Formula, Symmetry, Method, Density [g/cm³], Energy above competing phases [meV/atom], States at Fermi level [per eV per atom]
HfTa₂Te₆, No. 12, r2SCAN+D4, 8.43, 41, 0.58